beta-MnO2 (space group P4_2/mnm, #136) was studied in r2SCAN+U, where its crystal density equals 5.21 g/cm^3 and its energy relative to competing phases equals -71 meV per atom. Experimentally, it has a density of 5 g/cm³ (pyrolusite (beta, rutile type), approximate value).
AlGe (aluminum germanide) (space group Pmma, #51) was studied in r²SCAN, where its crystal density equals 4.19 g/cm^3, its energy relative to competing phases equals 84 meV per atom, its E_coh equals 3.65 eV/atom and its density of states at the Fermi level equals 0.25 per eV per atom.
CuZnSe2 (space group P-4m2) was studied in r²SCAN, where its crystal density equals 5.56 g/cm^3, its energy relative to competing phases equals 24 meV per atom, its E_coh equals 3.11 eV/atom and its density of states at the Fermi level equals 0.49 per eV per atom.
Within r²SCAN, LiSc5Zr3N9 (lithium scandium zirconium nitride) (space group Fmm2, #42) is found to have a crystal density of 5.07 g/cm^3, an energy relative to competing phases of 15 meV per atom, an E_coh of 6.55 eV/atom and a density of states at the Fermi level of 0.09 per eV per atom.
Within r²SCAN, Mg4Ti2Ta3N9 (magnesium titanium tantalum nitride) (space group P-3m1, #164) is found to have a crystal density of 7.84 g/cm^3, an energy relative to competing phases of 68 meV per atom, an E_coh of 6.03 eV/atom and a density of states at the Fermi level of 0.26 per eV per atom.
Within r2SCAN+rVV10, MgBe4Te4S (space group P3m1) is found to have a crystal density of 4.44 g/cm^3, an energy relative to competing phases of 33 meV per atom and an E_coh of 3.74 eV/atom.
CsKPdC2 (space group P41212) was studied in PBEsol, where its crystal density equals 3.88 g/cm^3 and its energy relative to competing phases equals 118 meV per atom.
Within r²SCAN, Sr2LaCu2Si2S (space group R-3m, #166) is found to have a crystal density of 4.70 g/cm^3, an energy relative to competing phases of 15 meV per atom, an E_coh of 4.46 eV/atom and a density of states at the Fermi level of 0.22 per eV per atom.
Within r2SCAN+rVV10, LiInGaGeAs (space group R3m, #160) is found to have a crystal density of 5.23 g/cm^3, an energy relative to competing phases of 38 meV per atom and an E_coh of 3.21 eV/atom.
Mn2Co7Ge3 (manganese cobalt germanide) (space group I4/mmm, #139) was studied in r²SCAN, where its crystal density equals 8.89 g/cm^3, its energy relative to competing phases equals 2 meV per atom, its E_coh equals 4.46 eV/atom and its density of states at the Fermi level equals 0.34 per eV per atom.
Within r²SCAN, SrCu4Zn2 intermetallic (space group Pnma, #62) is found to have a crystal density of 7.15 g/cm^3, an energy relative to competing phases of 56 meV per atom, an E_coh of 2.99 eV/atom and a density of states at the Fermi level of 0.40 per eV per atom.
Cu9Sc5Se12 (space group Cm) was studied in r2SCAN+rVV10, where its crystal density equals 5.77 g/cm^3, its energy relative to competing phases equals 27 meV per atom and its E_coh equals 4.49 eV/atom.
V3O7 (space group R3m) was studied in r2SCAN+U, where its crystal density equals 1.32 g/cm^3 and its energy relative to competing phases equals 78 meV per atom. Measurements on V3O7 (C2/c) find a density of 3.61 g/cm³.
SrCa3BiTe3 (strontium calcium bismuth telluride) (space group Pm-3m, #221) was studied in r²SCAN, where its crystal density equals 4.83 g/cm^3, its energy relative to competing phases equals 120 meV per atom, its E_coh equals 3.73 eV/atom and its density of states at the Fermi level equals 0.58 per eV per atom.
MgZr2H6 (magnesium zirconium hydride) (space group P-3m1, #164) was studied in r²SCAN, where its crystal density equals 4.37 g/cm^3, its energy relative to competing phases equals 21 meV per atom, its E_coh equals 3.52 eV/atom and its density of states at the Fermi level equals 0.14 per eV per atom.
Ta2Ru4CdSn intermetallic (space group P4/mmm, #123) was studied in r2SCAN+rVV10, where its crystal density equals 13.24 g/cm^3, its energy relative to competing phases equals -43 meV per atom and its E_coh equals 6.39 eV/atom.